Calculated properties

Compound; Case; Theory; Remark; Average Zr–O(hydroxide) bond length [angstrom]; Mean bond length ⟨Zr–Ow⟩ [angstrom]; Mean number of H-bonds donated by the solute to the outer waters; Average number of hydrogen bonds accepted from outer-sphere water molecules
aqueous [Zr(OH)(H2O)6]³⁺; pentagonal bipyramidal, singlet; B3LYP-D4/C-PCM with 12 explicit outer waters; a structure keeps a stray imaginary mode; 1.955; 2.236; 12.5; 1